DFT results

Pd-Cu-Sn compound PdCu2Sn2 (P-6m2) by r2SCAN -> density of states within about 0.2 eV of the Fermi energy 0.264 states/eV per atom, Drude ħω_p (rms average over x, y and z) 5.874 eV, ω_p (basal plane) 6.224 eV, c-axis unscreened plasma energy 5.102 eV, ρ × λ (directional average) 13.96 10⁻¹⁶ Ω m², in-plane ρλ product 12.82 10⁻¹⁶ Ω m²
Zr-Pd-Ag compound ZrPd2Ag (I4/mmm) by r2SCAN+SOC -> density of states within about 0.2 eV of the Fermi energy 0.389 states/eV per atom, average v_F 5.312 10⁵ m/s
Nb-V-Fe compound NbVFe (Imma), +2.4% biaxial strain in the (010) plane by PBEsol -> density of states within about 0.2 eV of the Fermi energy 1.269 states/eV per atom, electron spin polarization in an energy window around E_F 3.57 %, largest local magnetic moment (spin contribution) 0.910 Bohr magnetons, E_strain 11.95 meV per atom, mean biaxial stress (tension positive) 5.498 GPa
Ti-Rh-Al compound TiRh2Al3 (P4/mmm), +0.75% biaxial strain in the (001) plane by AM05 -> density of states within about 0.2 eV of the Fermi energy 0.405 states/eV per atom, E_strain 1.034 meV per atom, mean biaxial stress (tension positive) 1.754 GPa
PtNi2Ga3 (P4/mmm) by PBEsol -> density of states within about 0.2 eV of the Fermi energy 0.453 states/eV per atom
tantalum carbide Ta2C (R-3m) by PBEsol -> density of states within about 0.2 eV of the Fermi energy 0.609 states/eV per atom, average v_F 3.832 10⁵ m/s, ω_p (basal plane) 4.279 eV, ρ × λ (directional average) 11.14 10⁻¹⁶ Ω m², in-plane ρλ product 11.92 10⁻¹⁶ Ω m²
NbTa2AsP2 (Amm2), -3% uniaxial strain along [001] by LAK -> density of states within about 0.2 eV of the Fermi energy 0.134 states/eV per atom
V4CN (P-3m1), on the lattice of Ta4CN by PBEsol -> density of states within about 0.2 eV of the Fermi energy 0.866 states/eV per atom, Drude ħω_p (rms average over x, y and z) 2.757 eV, ω_p (basal plane) 2.884 eV, c-axis unscreened plasma energy 2.483 eV, ρ × λ (directional average) 15.10 10⁻¹⁶ Ω m², in-plane ρλ product 13.02 10⁻¹⁶ Ω m²
tungsten arsenide WAs2 (C2/m), -1.2% biaxial strain in the (010) plane by PBEsol -> density of states within about 0.2 eV of the Fermi energy 0.376 states/eV per atom, E_strain 5.612 meV per atom, mean biaxial stress (tension positive) -4.521 GPa
Cu6AlGa (P-6m2) by LDA -> density of states within about 0.2 eV of the Fermi energy 0.303 states/eV per atom
Zn-Cu-Ga-Al compound ZnCuGaAl (Cmme) by vdW-DF3-opt1 -> density of states within about 0.2 eV of the Fermi energy 0.324 states/eV per atom
hafnium molybdenum gallium carbide HfMo3Ga2C2 (P3m1) by LDA -> density of states within about 0.2 eV of the Fermi energy 0.442 states/eV per atom
tungsten ruthenium germanide WRu3Ge4 (R3) by r2SCAN -> density of states within about 0.2 eV of the Fermi energy 0.646 states/eV per atom
bcc Ta, -1% biaxial strain in the (111) plane by HSE06 -> density of states within about 0.2 eV of the Fermi energy 1.071 states/eV per atom, average v_F 7.087 10⁵ m/s, E_strain 3.267 meV per atom, mean biaxial stress (tension positive) -3.202 GPa
Ca-Zr-Pd compound CaZrPd2 (P4/mmm) by LDA (remark: doubtful) -> density of states within about 0.2 eV of the Fermi energy 0.650 states/eV per atom, average v_F 4.276 10⁵ m/s
scandium bismuth sulfide ScBiS (P4/nmm) by HSE06 -> density of states within about 0.2 eV of the Fermi energy 0.059 states/eV per atom